Simulation summary

Calculations on the gas-phase reaction HF + cyclo[OSiH2OSiH2OSiH2OSiH2] → HOSiH2OSiH2OSiH2OSiH2F (second reactant: a molecular model of a siloxane ring of four Si; surface modeled: silica) with CCSD(T)//ωB97X-D3(BJ) (remark: not checked against measurements) yield a ΔHr(T = 298 K) of -36.8 kJ mol⁻¹.

Calculations on the gas-phase reaction Si(vinyl)F3 → SiHF3 + C2H2 with ωB97M-V//PBE0-D3(BJ) (remark: not checked against measurements) yield a 298 K reaction enthalpy of 190.4 kJ mol⁻¹, a ΔGr at 298 K and 1 bar of 150 kJ mol⁻¹, a ΔGr at 500 K and 1 bar of 121 kJ mol⁻¹ and a ΔGr at 700 K and 1 bar of 93 kJ mol⁻¹.